compound; space group; case; method; result
K3InPa2Te6; C2/m; -; r2SCAN+rVV10; "b-axis electron effective mass 7.6 mₑ; conduction-band effective mass at 11° from the normal to the (001) plane 16 mₑ"
BaFe4O7; P63/m; -; r2SCAN+U shifted to the HSE06 gap; "ordinary refractive index at 589 nm 2.20; real part of the refractive index for E ∥ c at 589 nm 2.15"
NiZnSi; P4/nmm; -; DFT-r2SCAN; "Ni 3d orbital occupancy per atom 8.9; normalized first moment of the occupied Ni 3d projected density of states about EF -2.54 eV; Zn 3d orbital occupancy per atom 9.9; normalized first moment of the occupied Zn 3d projected density of states about EF -7.57 eV; Si 3p orbital occupancy per atom 3.5; normalized first moment of the occupied Si 3p projected density of states about EF -3.93 eV"
ScBi2; #139; -; r2SCAN+rVV10; "C11 89.2 GPa; C12 52.3 GPa; C13 14.1 GPa; C33 40.4 GPa; C44 29.0 GPa; C66 35.8 GPa"
Ba3SnSb2O9; #164; Mössbauer signal from 119Sn nuclei; DFT-r2SCAN; "isomer shift (IS) at the Sn site relative to CaSnO3 or SnO2 0.69 mm/s; ΔEQ(Sn) -0.09 mm/s; tin electric field gradient (Vzz) 1.07 ×10²¹ V/m²; Sn quadrupolar asymmetry parameter ηQ 0.00"
Cs2TcI5Br; I4mm; -; r2SCAN+rVV10 shifted to the HSE06 gap; "ordinary refractive index at 589 nm 2.80; real part of the refractive index for E ∥ c at 589 nm 2.54"
VPd6Al; #123; -; DFT-r2SCAN; "vanadium electric field gradient (Vzz) -1.73 ×10²¹ V/m²; V quadrupolar asymmetry parameter ηQ 0.00; V NQCC (absolute value) 2.17 MHz; highest-frequency V NQR line 0.465 MHz; aluminum electric field gradient (Vzz) 0.08 ×10²¹ V/m²; Al quadrupolar asymmetry parameter ηQ 0.00"
CaAuGaAl2; #107; -; DFT-r2SCAN; "N_3d(EF) of Ca in states/(eV·Ca atom) 0.25; N_5d(EF) of Au in states/(eV·Au atom) 0.077; N_4s(EF) of Ga in states/(eV·Ga atom) 0.020; N_4p(EF) of Ga in states/(eV·Ga atom) 0.41; N_3p(EF) of Al in states/(eV·Al atom) 0.28"
C17H8Br2O3; #15; -; r2SCAN+rVV10; me* 6.80 mₑ
Zr4RhCu; #97; -; DFT-r2SCAN; "small-sphere absorption in water over the 400–700 nm range 15 μm²/μm³; small-sphere absorption in water over the 700–1350 nm range 4.0 μm²/μm³"
Y3Ru2Tl; P4/mmm; -; DFT-r2SCAN; worst-axis ρ0λ 13.1 ×10⁻¹⁶ Ω m²
Sc6NiGa3; #11; -; DFT-r2SCAN; N(EF) 0.68 per eV per atom